Calculated properties

Formula; Symmetry; Functional; Result
CoUI6; P-1; HSE06; computed E_g 2.46 eV
Ga2MgN4Sn; #121; r2SCAN shifted to the HSE06 gap; "static index of refraction (electronic only) 2.29; optical permittivity ε_opt 5.26; index of refraction at 589 nm 2.44; optical birefringence (λ → ∞) 0.010; double refraction for 589 nm light 0.006; direct-transition absorption onset at α = 1 × 10⁴ cm⁻¹ 2.43 eV"
Bi2PPt6; #12; r2SCAN; "reflectivity for light of wavelength 450 nm 56 %; reflectivity for light of wavelength 550 nm 56 %; reflectivity for light of wavelength 633 nm 56 %; reflectivity for light of wavelength 650 nm 57 %"
Ca2MnN4W; #31; r2SCAN; "energy above hull (E_hull) 21 meV per atom; cohesive energy E_c 5.35 eV atom⁻¹; density 5.10 g/cm³; formation energy with SOC -1.031 eV atom⁻¹"
PdPt9Sb2; #123; r2SCAN; compression modulus 211 GPa
ilmenite-type calcium stannate; -; r2SCAN; "average atomic basin volume of calcium from Bader analysis 11.9 Å³; average atomic basin volume of tin from Bader analysis 10.3 Å³; average atomic basin volume of oxygen from Bader analysis 14.9 Å³"
Sc2Rh5B2As; P4/mbm; r2SCAN; cell volume per atom 13.2 Å3/atom
Hf2MgNa2S6; #12; r2SCAN; m_e* 0.73 m_e
As2MgSe4; #12; r2SCAN; "band gap pressure coefficient -153 meV/GPa; computed volume deformation potential of the band gap a_V 4.12 eV; computed rate of change of the minimum vertical gap with the natural logarithm of volume 1.80 eV; bulk modulus 26.9 GPa"
ScY7; #225; r2SCAN; electron population outside the atomic regions per formula unit 0.64
CrEuF6; #225; HSE06; "largest magnitude of the magnetisation integrated over one Eu-centred atomic sphere 5.85 Bohr magnetons; largest magnitude of the magnetisation integrated over one Cr-centred atomic sphere 2.42 Bohr magnetons"
Ca6Sn2NH; Fm-3m; r2SCAN; "conduction-band density-of-states effective mass 0.44 m_e; effective density of states in the conduction band at 300 K 7.3e+18 per cm³; energy offset of the second conduction band from the first 0.00 eV; effective mass (holes) 0.35 m_e; valence-band density-of-states effective mass 1.9 m_e; effective density of states in the valence band at 300 K 6.6e+19 per cm³"
Dy3PbC; Pm-3m; r2SCAN; N(E_F) with SOC 0.43 per eV per atom
Ca2RhPtN; P4/mmm; r2SCAN; "Rh 4d electron count per atom (filled states) 8.0; rhodium 4d band centre (filled states only, Fermi level at zero) -2.68 eV; Pt 5d electron count per atom (filled states) 9.5; platinum 5d band centre (filled states only, Fermi level at zero) -1.99 eV; N 2p electron count per atom (filled states) 4.3; nitrogen 2p band centre (filled states only, Fermi level at zero) -4.54 eV"
V4Ge2N; Pbam; r2SCAN; "ω_p 2.43 eV; square root of the mean-square Fermi velocity 2.42 ×10⁵ m/s; product of electrical resistivity ρ and carrier mean free path λ 21.5 ×10⁻¹⁶ Ω m²; ħω_p,min 1.94 eV; Drude plasma energy (maximum over directions) 3.12 eV; ρ_0λ along the best axis 13.6 ×10⁻¹⁶ Ω m²"
sodium orthosilicate; #2; r2SCAN; r2SCAN band gap without spin-orbit coupling 3.98 eV
Be2Cr Laves phase; -; r2SCAN; "C11 343 GPa; C12 5.5 GPa; C13 18.4 GPa; C33 337 GPa; C44 172 GPa"
Cu2FePt3; #65; r2SCAN; magnetic moment per atom 0.00 Bohr magnetons per atom
BaMnO7P2; #2; r2SCAN+U; "effective mass of electrons at an angle of 36° to the normal of the (100) plane 0.54 m_e; conduction-band effective mass at 37° to the b direction 0.54 m_e; electron effective mass along a direction 10° from the reciprocal axis c* 0.66 m_e"
CrGeO6Sb; #102; r2SCAN+U; "average atomic basin volume of chromium from Bader analysis 7.6 Å³; average atomic basin volume of germanium from Bader analysis 6.1 Å³; average atomic basin volume of antimony from Bader analysis 8.8 Å³; average atomic basin volume of oxygen from Bader analysis 11.7 Å³"
GeNaO5W; #15; r2SCAN+U; magnetic moment per atom 0.00 Bohr magnetons per atom
AuNi3P8; #148; r2SCAN; cell volume per atom 14.3 Å3/atom
B9NSc; #166; r2SCAN; "imaginary dielectric function ε_2 (interband only) at 0.5 eV 9.0; imaginary dielectric function ε_2 (interband only) at 0.75 eV 14; imaginary dielectric function ε_2 (interband only) at 1 eV 12; imaginary dielectric function ε_2 (interband only) at 1.25 eV 8.9; imaginary dielectric function ε_2 (interband only) at 1.5 eV 5.8; imaginary dielectric function ε_2 (interband only) at 2 eV 2.0"
HgInSeBr; P3m1; r2SCAN+rVV10; "conduction-band density-of-states effective mass 0.17 m_e; effective density of states in the conduction band at 300 K 1.8e+18 per cm³; energy offset of the second conduction band from the first 2.28 eV; effective mass (holes) 0.55 m_e; valence-band density-of-states effective mass 2.1 m_e; effective density of states in the valence band at 300 K 7.8e+19 per cm³"